Computed values

Calculations on rhombohedral Al9Bi2PbSb7Te [R3m, no. 160] with r2SCAN meta-GGA yield a shear modulus of 29 GPa and a Young's modulus of 73 GPa. With HSE06 hybrid DFT, we obtain for KH [Fm-3m] a calculated band gap of 4.5 eV. With HSE06 hybrid DFT, we obtain for orthorhombic GePtSe [Pca21, no. 29] a calculated band gap of 0.9 eV. Calculations on InAlTe2 [P63mc] (carriers: holes) with a thermal average over PBEsol's bands (fitted to HSE06's, with spin-orbit coupling) yield a holes' conductivity mass on HSE06's bands of 0.345 mₑ. Calculations on rhombohedral F6GePb [R-3, no. 148] with r2SCAN meta-GGA yield a net magnetic moment of 0.0 μB/atom. Calculations on orthorhombic AsInS [Pnma, no. 62] with r²SCAN+rVV10 yield a formation energy of -0.5 eV/atom. Calculations on Ag2ZnSiO4 [P21] with HSE06 hybrid DFT yield a calculated band gap of 2.4 eV. Calculations on hexagonal HRb [P63/mmc, no. 194] with r2SCAN meta-GGA yield a density of 2.70 g/cm³, an energy above competing phases of 18 meV/atom and a cohesive energy of 1.78 eV/atom. Experimentally, HRb (Fm-3m) has a cohesive energy of 1.82 eV per atom. Experimentally, HRb (cubic, Fm-3m) has a density of 2.6 g/cm³ (298 K).